| formula | symmetry | system | functional | remark | ³³S hfcc a_iso [MHz] | anisotropic ³³S hyperfine parameter b (A∥ = a + 2b) [MHz] |
|---|---|---|---|---|---|---|
| diamond cubic Si | Fd-3m | Au on Si's site next to S on Si's site, charge +1, spin 1, about C3v symmetry, nucleus: S with 3 Si at 2.32 Å and 1 Au at 2.71 Å, part of the defect, 2.71 Å from the atom with the most spin | PBEsol on HSE06 geometries | the ground state is unsure; the isotropic part lacks core polarization | -1.07 | -0.45 |
| 4H-SiC | P63mc | O on C's site next to S on C's site, 4H polytype, charge +1, spin 1/2, on the hexagonal site of C and the hexagonal site of C, about C1 symmetry, nucleus: S with 4 Si at 2.15 to 2.48 Å, part of the defect, 3.61 Å from the atom with the most spin | PBEsol on HSE06 geometries | probably depends on the cell's size; sensitive to the k-mesh; the isotropic part lacks core polarization | 3.29 | 1.30 |
| baddeleyite-type HfO₂ | - | S–Lu complex (SO–LuHf), charge 0, spin 1/2, on the O site with 3 Hf at a mean 2.08 Å, about C1 symmetry, nucleus: S with 2 O at 2.35 to 2.57 Å, 3 Hf at 2.44 to 2.76 Å and 1 Lu at 2.89 Å, part of the defect and with the most spin | r2SCAN on HSE06 geometries | this charge is never the stable one; the isotropic part lacks core polarization | 51.4 | 57.5 |
| wurtzite AlN | - | S–B complex (SN–BAl), charge 0, spin 1/2, about Cs symmetry, nucleus: S with 3 Al at 2.18 to 2.21 Å, part of the defect, 2.52 Å from the atom with the most spin | DD-PBE0 on HSE06 geometries | this charge is never the stable one; the isotropic part lacks core polarization | 0.70 | 0.23 |